DFT results

La4Te2Se2H3F (Cm, monoclinic); PBEsol; static dielectric constant: 14.5
Rb2HgTe (Fm-3m); PBEsol; static dielectric constant: 14.1